HSE06+SOC run on Al0.25Ga0.75As0.5625P0.1875Sb0.25/Ge on Ge(110) (remark: this method failed a lab check: barrier for electrons) finished: conduction band offset (Ge relative to Al0.25Ga0.75As0.5625P0.1875Sb0.25) = -0.244 eV
HSE06+SOC run on Al0.875Ga0.125Sb/AlP0.125Sb0.875 on Al0.875Ga0.125Sb(001) finished: conduction band offset (AlP0.125Sb0.875 relative to Al0.875Ga0.125Sb) = -0.202 eV, valence band offset (Al0.875Ga0.125Sb relative to AlP0.125Sb0.875) = 0.054 eV, calculated band gap E_g of Al0.875Ga0.125Sb = 1.470 eV, calculated band gap E_g of AlP0.125Sb0.875 = 1.322 eV